compound & space group & functional & result \\
\hline
Ti$_{4}$TaZn$_{3}$ & P4/mmm & r²SCAN & net moment 0.0 μB/atom \\
LiPdCrO4 & Imma & r²SCAN+U & distance to the next valence band of its spin 0.00 eV \\
CdZnAsCl & R3m & r²SCAN+rVV10 & energy of formation -0.6 eV/atom \\
K$_{2}$MgNp$_{2}$Se$_{6}$ & C2/m & r²SCAN+rVV10 & band centre from the valence band top (filled shells, Se 4p) -1.55 eV \\